{"compound": "Rb₄RuO₅", "space_group": "C2, monoclinic", "method": "DFT-r2SCAN", "nearest-neighbour bond length d(Ru–O) [angstrom]": 1.79, "nearest-neighbour bond length d(Rb–O) [angstrom]": 2.67}
{"compound": "Cs3Nb2Br9", "space_group": "P63/mmc", "method": "r2SCAN+rVV10", "nearest-neighbour bond length d(Nb–Br) [angstrom]": 2.61, "nearest-neighbour bond length d(Cs–Br) [angstrom]": 3.65}